DFT results

Crystal  Space group  System  Method  Result
CdSnBi₂  I-42d  -  mBEEF  N(E) within ~0.2 eV of EF 0.093 states/eV per atom
ordered InTe₀.₅Se₀.₅(11-20) slab  R-3m  slab thickness = 8.5 Å  HSE06 hybrid DFT  N(E) within ~0.2 eV of EF 0.135 states/eV per atom
Ta₂Rh₃  Fdd2  -  DFT (PBEsol)  N(E) within ~0.2 eV of EF 0.698 states/eV per atom; G_VRH 83.39 GPa; E_VRH 226.2 GPa; polycrystalline Poisson's ratio ν (Hill average) 0.356; vL (polycrystal) 5.042 km/s; polycrystalline transverse sound velocity 2.384 km/s
BaIrRhSi₂(100) slab  I-4m2  slab thickness = 8.2 Å  DFT (PBEsol)  N(E) within ~0.2 eV of EF 0.455 states/eV per atom